Calculations on Na4BiSb3Se8 in R-3m, no. 166 with PBE+rVV10L (remark: doubtful: it includes the strain energy of another functional's geometry) yield an enthalpy of mixing ΔH_mix from the Fd-3m end members NaBiSe2 and NaSbSe2 of 0.825 meV atom⁻¹.
With DFT (LDA), we obtain for Sc2InAlN4 in R-3m, no. 166 an electron effective mass m* of 0.50 m_e.
Calculations on Heusler LuCu2In in Fm-3m with DFT-PBE yield a near-Fermi-level density of states (DOS, window half-width ≈ 0.2 eV) of 0.355 states/eV per atom and a mean Fermi velocity ⟨vF⟩ of 7.221 10⁵ m/s.
Calculations on the (100) surface of MnP-type PdSi in Pnma (11.1 Å film) with DFT-PBE yield an electron work function of 4.81 eV.
Calculations on the chalcopyrite ZnGeP2 (110) surface (5.8 Å film) with DFT-PBE yield an ionisation energy of 5.41 eV.
With DFT-r2SCAN, we obtain for an aluminum dopant on a magnesium site (3-fold site) in Mg2AsI in P3m1, no. 156 (under -0.75% of biaxial strain in the (0001) plane (on the ordered crystal's own axes), 1 in 18) (remark: doubtful) a ΔE_sub of 1.35 eV.
With DFT (LDA), we obtain for a neutral titanium-site vacancy in ZrTiN2 in R-3m, no. 166 (28-atom cell) a near-Fermi-level density of states (DOS, window half-width ≈ 0.4 eV) of 0.301 states/eV per atom.
With BLYP, we obtain for a neutral iodine-site vacancy in TlI in Fm-3m, no. 225 (32-atom cell) a calculated maximum gap around the Fermi energy of 1.723 eV and a calculated E_gap (HOMO-LUMO) of 0.000 eV. When undoped TlI (Cmcm) is measured, the band gap is 2.8 eV.